Simulation summary

* GaTaO₄ (gallium tantalum oxide) (Cmmm, #65): r²SCAN E_f -2.68 eV/atom
* Cs₂Pb₂BrCl₅ (Cm, #8): HSE crystallographic density D_x 4.331 g/cm^3, nearest-neighbor distance averaged over all atoms 3.027 Å, lattice parameter a 14.93 Å, cell length b 4.407 Å, length of lattice vector c 10.93 Å, conventional unit cell angle β 90.39 °